According to CHGNet 0.3.0 (machine-learned potential), CuPt-ordered GaP0.5As0.5 (R3m) (under 2 GPa) has a volume of 21.4 Å³ per atom.
According to PBEsol, rhombohedral In6AlSb6As (R3m) (under 2 GPa) has a calculated band-gap energy of 0.00 eV.